Computed values

- a-In–Ga–Zn–O with cation ratio In:Ga:Zn = 3:2:1, Ga atom (with a share of the trapped electrons; neighbours O at 1.85, 1.90 and 1.95 Å; nearest metal Ga at 2.44 Å; 1.77 Å from the defect) at an O vacancy (charge 0; the missing O was bonded to 2 In and 2 Ga; nearest metals Ga at 1.7 Å, Ga at 1.8 Å, In at 2.0 Å, In at 2.4 Å and In at 3.5 Å): r²SCAN (remark: such values missed their lab check; a learned potential made the glass; includes a lasting rearrangement of the glass; the sign means little, as η is near 1) quadrupole interaction constant C_Q of the ⁷¹Ga nucleus 18.3 MHz, quadrupolar asymmetry parameter ηQ 0.99
- a-In–Ga–Zn–O with cation ratio In:Ga:Zn = 1:1:4, Ga atom (bonded to 4 O; 3.47 Å from the defect) at interstitial H (charge +1; as a hydroxyl; nearest metals Zn at 2.4 Å, Ga at 2.4 Å, Zn at 2.6 Å, In at 2.7 Å and Ga at 2.8 Å): LAK on r2SCAN geometries (remark: such values missed their lab check; a learned potential made the glass; includes a lasting rearrangement of the glass) quadrupole interaction constant C_Q of the ⁷¹Ga nucleus 16.4 MHz
- amorphous In-Ga mixed oxide with a molar In-to-Ga ratio of 1:5, Ga atom (bonded to 5 O at 1.82 to 2.34 Å), pristine, quenched model 4: LAK on r2SCAN geometries (remark: such values missed their lab check; a learned potential made the glass; the sign means little, as η is near 1) quadrupole interaction constant C_Q of the ⁷¹Ga nucleus 28.8 MHz
- a-Ga2O3, Ga atom (bonded to 5 O; 3.86 Å from the defect) at interstitial H (charge -1; as H on metal; nearest metals Ga at 1.6 Å, Ga at 2.0 Å, Ga at 2.7 Å, Ga at 2.9 Å and Ga at 2.9 Å): r²SCAN (remark: such values missed their lab check; a learned potential made the glass; usually not the lowest form at this charge) quadrupole interaction constant C_Q of the ⁷¹Ga nucleus -16.8 MHz, quadrupolar asymmetry parameter ηQ 0.59
- amorphous Ga-Zn mixed oxide with a molar Ga-to-Zn ratio of 1:2, Ga atom (bonded to 4 O at 1.84 to 1.95 Å), pristine, quenched model 5: r2SCAN with semicore states (remark: such values missed their lab check; a learned potential made the glass) quadrupole interaction constant C_Q of the ⁷¹Ga nucleus 23.5 MHz
- amorphous In-Ga-Zn oxide (In:Ga:Zn = 2:3:1), Ga atom (bonded to 4 O; 2.57 Å from the defect) at interstitial H (charge +1; as a hydroxyl; nearest metals Ga at 2.5 Å, Ga at 2.6 Å, Ga at 2.6 Å, Zn at 2.7 Å and In at 2.8 Å): LAK on r2SCAN geometries (remark: such values missed their lab check; a learned potential made the glass; the sign means little, as η is near 1) quadrupole interaction constant C_Q of the ⁷¹Ga nucleus 17.3 MHz
- amorphous Ga-Zn mixed oxide with a molar Ga-to-Zn ratio of 5:1, Ga atom (bonded to 4 O; 3.52 Å from the defect) at an O vacancy (charge 0; the missing O was bonded to 3 Ga; nearest metals Ga at 1.5 Å, Ga at 1.5 Å, Ga at 2.4 Å, Ga at 2.9 Å and Ga at 3.3 Å): HSE06 on r2SCAN geometries (remark: such values missed their lab check; a learned potential made the glass) quadrupole interaction constant C_Q of the ⁷¹Ga nucleus -13.1 MHz
- amorphous InGaZnO4, Ga atom (bonded to 4 O; to 5 O without the defect; 2.36 Å from the defect) at an O vacancy (charge +2; the missing O was bonded to 2 In and 2 Ga; nearest metals In at 2.2 Å, Ga at 2.3 Å, Ga at 2.4 Å, In at 2.7 Å and Ga at 3.3 Å): r²SCAN (remark: such values missed their lab check; a learned potential made the glass) quadrupole interaction constant C_Q of the ⁷¹Ga nucleus 9.4 MHz, quadrupolar asymmetry parameter ηQ 0.58
- amorphous Ga-Zn mixed oxide with a molar Ga-to-Zn ratio of 1:1, Ga atom (neighbours O at 1.80, 1.82, 1.85 and 1.98 Å; nearest metal Ga at 2.72 Å; 2.71 Å from the defect) at an O vacancy (charge +2; the missing O was bonded to 2 Ga and 1 Zn; nearest metals Ga at 2.7 Å, Ga at 3.2 Å, Ga at 3.3 Å, Zn at 3.4 Å and Ga at 3.5 Å): r²SCAN (remark: such values missed their lab check; a learned potential made the glass; includes a lasting rearrangement of the glass) quadrupole interaction constant C_Q of the ⁷¹Ga nucleus 31.1 MHz, quadrupolar asymmetry parameter ηQ 0.63
- amorphous In-Ga-Zn oxide (In:Ga:Zn = 1:4:1), Ga atom (bonded to 4 O; 2.28 Å from the defect) at an O vacancy (charge +2; the missing O was bonded to 3 Ga; nearest metals Ga at 1.7 Å, Ga at 2.3 Å, Ga at 2.3 Å, Ga at 3.4 Å and Ga at 3.6 Å): HSE06 on r2SCAN geometries (remark: such values missed their lab check; a learned potential made the glass) quadrupole interaction constant C_Q of the ⁷¹Ga nucleus 29.2 MHz
- a-In–Ga–Zn–O with cation ratio In:Ga:Zn = 1:2:1, Ga atom (bonded to 4 O; 3.11 Å from the defect) at interstitial H (charge -1; as a hydroxyl; nearest metals Zn at 2.3 Å, Zn at 2.4 Å, Ga at 2.6 Å, Zn at 2.8 Å and Ga at 3.1 Å): HSE06 on r2SCAN geometries (remark: such values missed their lab check; a learned potential made the glass; metals trap two of the electrons, and in HSE06 such forms are almost never as stable as charge +1; the sign means little, as η is near 1) quadrupole interaction constant C_Q of the ⁷¹Ga nucleus 11.6 MHz
- amorphous In-Ga mixed oxide with a molar In-to-Ga ratio of 1:2, Ga atom (bonded to 4 O; 3.62 Å from the defect) at an O vacancy (charge +2; the missing O was bonded to 3 Ga; nearest metals Ga at 1.9 Å, Ga at 2.2 Å, Ga at 2.6 Å, In at 2.8 Å and Ga at 3.1 Å): HSE06 on r2SCAN geometries (remark: such values missed their lab check; a learned potential made the glass; includes a lasting rearrangement of the glass) quadrupole interaction constant C_Q of the ⁷¹Ga nucleus 12.8 MHz
- a-In–Ga–Zn–O with cation ratio In:Ga:Zn = 2:1:2, Ga atom (bonded to 4 O; 3.30 Å from the defect) at interstitial H (charge +1; as a hydroxyl; nearest metals Zn at 2.5 Å, Zn at 2.6 Å, In at 2.8 Å, In at 2.8 Å and In at 3.2 Å): HSE06 on r2SCAN geometries (remark: such values missed their lab check; a learned potential made the glass; includes a lasting rearrangement of the glass) quadrupole interaction constant C_Q of the ⁷¹Ga nucleus 18.3 MHz
- a-In–Ga–Zn–O with cation ratio In:Ga:Zn = 2:1:3, Ga atom (bonded to 5 O; 3.66 Å from the defect) at an O vacancy holding one H (charge +1; as H on metal; the missing O was bonded to 3 In and 1 Zn; nearest metals In at 2.0 Å, In at 2.1 Å, Zn at 2.5 Å, In at 2.6 Å and Zn at 3.2 Å): HSE06 on r2SCAN geometries (remark: such values missed their lab check; a learned potential made the glass) quadrupole interaction constant C_Q of the ⁷¹Ga nucleus -11.1 MHz
- amorphous In-Ga oxide (In:Ga = 1:1), Ga atom (bonded to 5 O; to 4 O without the defect; 2.47 Å from the defect) at interstitial H (charge -1; as a hydroxyl; nearest metals In at 2.4 Å, Ga at 2.4 Å, Ga at 2.5 Å, Ga at 2.8 Å and Ga at 3.1 Å): HSE06 on r2SCAN geometries (remark: such values missed their lab check; a learned potential made the glass; it may ionize in a larger cell; metals trap two of the electrons, and in HSE06 such forms are almost never as stable as charge +1) quadrupole interaction constant C_Q of the ⁷¹Ga nucleus -13.5 MHz
- amorphous Ga-Zn oxide (Ga:Zn = 2:1), Ga atom (bonded to 4 O; 3.82 Å from the defect) at an O vacancy (charge +2; the missing O was bonded to 3 Ga; nearest metals Ga at 1.7 Å, Ga at 1.9 Å, Ga at 2.5 Å, Ga at 3.3 Å and Zn at 3.3 Å): LAK on r2SCAN geometries (remark: such values missed their lab check; a learned potential made the glass; includes a lasting rearrangement of the glass) quadrupole interaction constant C_Q of the ⁷¹Ga nucleus 20.0 MHz
- amorphous In-Ga mixed oxide with a molar In-to-Ga ratio of 2:1, Ga atom (bonded to 5 O; 3.47 Å from the defect) at an O vacancy holding one H (charge -1; as H on metal; the missing O was bonded to 3 In and 1 Ga; nearest metals In at 1.9 Å, Ga at 2.1 Å, In at 2.1 Å, In at 2.6 Å and In at 3.3 Å): r²SCAN (remark: such values missed their lab check; a learned potential made the glass; the structure isn't a minimum in HSE06; it may ionize in a larger cell; metals trap two of the electrons, and in HSE06 such forms are almost never as stable as charge +1) quadrupole interaction constant C_Q of the ⁷¹Ga nucleus -14.3 MHz, quadrupolar asymmetry parameter ηQ 0.60
- amorphous In-Ga-Zn oxide (In:Ga:Zn = 1:1:2), Ga atom (bonded to 4 O; 3.63 Å from the defect) at an O vacancy (charge +2; the missing O was bonded to 4 Zn; nearest metals Zn at 2.2 Å, Zn at 2.5 Å, Zn at 2.6 Å, Ga at 3.3 Å and Ga at 3.6 Å): HSE06 on r2SCAN geometries (remark: such values missed their lab check; a learned potential made the glass) quadrupole interaction constant C_Q of the ⁷¹Ga nucleus 8.8 MHz